First-principles data

yttrium protactinium oxide YPaO4 (I4_1/amd, no. 141), (110) facet, 5.7 Å slab by SevenNet-0 (machine-learned potential) -> surface energy 1.14 J/m2
Cd2SSe (11-20) surface (R3m, no. 160), 4.2 Å slab by DFT-PBE (remark: doubtful: it includes the strain energy of another functional's geometry) -> surface energy 0.24 J/m2
intermetallic Pd2In3 (10-10) surface (P-3m1, no. 164), 12.0 Å slab by DFT-PBE -> surface energy 0.98 J/m2
elemental silver (0001) surface (R-3m, no. 166), 21.0 Å slab by PBE+D3 (remark: doubtful: it includes the strain energy of another functional's geometry) -> surface energy 1.35 J/m2; vs experiment: Ag (Fm-3m): mean surface energy = 1.12 J/m² (polycrystal)
hafnium tantalum niobium carbide HfTaNbC3 (I4mm, no. 107), (110) facet, 9.0 Å slab by PET-OMat-S (machine-learned potential) -> surface energy 1.28 J/m2
YCrO3 (Pnma), (001) surface, 10.4 Å film by PET-OMat-S (machine-learned potential) (remark: not the ground state) -> surface energy 1.53 J/m2
intermetallic Al2Cu (010) surface (Cmcm, no. 63), 17.5 Å slab by r²SCAN+D3(BJ)-ATM -> surface energy 1.45 J/m2
Al4BiAs2Sb (R3m), (11-20) surface, 8.5 Å film by DFT-PBE -> surface energy 0.46 J/m2
Ti2ZrCN2 (110) surface (I4/mmm, no. 139), 4.4 Å slab by DFT-PBEsol -> surface energy 1.51 J/m2
L12 ZrIr3 (111) surface, 9.2 Å slab by DFT-r2SCAN (remark: doubtful: it includes the strain energy of another functional's geometry) -> surface energy 2.59 J/m2
C14 HfAl2 (10-10) surface (P6_3/mmc, no. 194), 9.0 Å slab by PET-OMat-S (machine-learned potential) -> surface energy 1.61 J/m2
rock-salt LiBr (Fm-3m), (001) surface, 8.3 Å film by DFT-PBEsol -> surface energy 0.16 J/m2
intermetallic W2Mo (10-10) surface (P-3m1, no. 164), 15.4 Å slab by DFT-PBEsol -> surface energy 3.68 J/m2
intermetallic WMo (010) surface (Cmmm, no. 65), 13.5 Å slab by EAM (force field) -> surface energy 2.38 J/m2
hafnium zirconium nitride Hf5ZrN6 (C2/m, no. 12), (100) facet, 6.8 Å slab by DFT-r2SCAN -> surface energy 1.66 J/m2
fct PtFe (110) surface, 7.6 Å slab by DFT-PBEsol -> surface energy 2.57 J/m2